WC+SOC run on orthorhombic TaAl (space group Cmmm) finished: D(E) averaged from about 0.2 eV below to about 0.2 eV above EF = 0.345 states/eV per atom, mean magnitude of the group velocity on the Fermi surface = 5.627 10⁵ m/s
SOGGA run on tetragonal CaZrIr2 (space group P4/mmm), -4.5% biaxial strain in the (001) plane (remark: doubtful) finished: D(E) averaged from about 0.2 eV below to about 0.2 eV above EF = 0.360 states/eV per atom, mean magnitude of the group velocity on the Fermi surface = 7.324 10⁵ m/s
BLYP run on hexagonal vanadium(II) selenide (space group P6_3/mmc), +2% uniaxial strain along [0001] (remark: not the ground state) finished: D(E) averaged from about 0.2 eV below to about 0.2 eV above EF = 0.587 states/eV per atom, mean magnitude of the group velocity on the Fermi surface = 1.888 10⁵ m/s, spin polarisation near the Fermi level = 66.62 %, maximum local spin moment = 2.813 Bohr magnetons, energy difference ΔE with respect to the unstrained lattice = 1.136 meV/atom, applied uniaxial stress (σ > 0 for tension) = 1.453 GPa
WC run on BaRhSnGe2 (space group I4mm), on the lattice of BaNiSnGe2 finished: D(E) averaged from about 0.2 eV below to about 0.2 eV above EF = 0.351 states/eV per atom